DFT results

ordered SnS<sub>0.2</sub>Te<sub>0.8</sub> (#12); optPBE-vdW (remark: doubtful: it includes the strain energy of another functional's geometry); formation energy -0.34 eV/atom
LiIrSe₂ (lithium iridium selenide) (R3̄m, rhombohedral); r²SCAN+D3(BJ); hole mass (harmonic mean over directions) 0.974 m_e
wurtzite magnesium telluride; PBEsol on HSE06 bands+SOC; electron mobility at 300 K (mean over directions) 425.1 cm²/(V s); electron mobility at 300 K (in the basal plane) 423.9 cm²/(V s); electron mobility at 300 K (along c) 427.5 cm²/(V s); hole mobility at 300 K (mean over directions) 28.03 cm²/(V s); hole mobility at 300 K (in the basal plane) 26.61 cm²/(V s); hole mobility at 300 K (along c) 30.87 cm²/(V s)
LiSeSbS (#6), in the unit cell of LiSeAsS; r2SCAN (remark: without LO-TO splitting); highest zone-center phonon frequency 355 cm-1